Simulation summary

BN (F-43m), As on B's site, neutral, 1e20 defects/cm³ by r2SCAN + T-matrix and Boltzmann transport (remark: this method missed its lab check) → mean phonon-defect scattering rate at 3 THz (mass perturbation only) 0.75 ns⁻¹, mean phonon-defect scattering rate at 4 THz (mass perturbation only) 3.1 ns⁻¹, mean phonon-defect scattering rate at 6 THz (mass perturbation only) 41 ns⁻¹, mean phonon-defect scattering rate at 8 THz (mass perturbation only) 500 ns⁻¹, mean phonon-defect scattering rate at 12 THz (mass perturbation only) 100 ns⁻¹, mean phonon-defect scattering rate at 16 THz (mass perturbation only) 63 ns⁻¹